Compound	Symmetry	Theory	Volume [Å³/atom]
Ba4Zr3O9(TeO3)	R3m	r²SCANh	15
hexagonal MgSe	P6_3/mmc	r2SCAN	20
rhombohedral Fe8TiO14	R3	r²SCAN+U	10
orthorhombic SrTh(BO3)2	Pmc2_1	HSE06	12
tetragonal YbBe2N2	I4/mcm	r2SCAN	10
orthorhombic Ge5Si	Cmc2_1	r2SCAN	22
monoclinic RbKTiO2(O2)	Cc	HSE06	16
tetragonal WPd2	I4/mmm	r2SCAN	15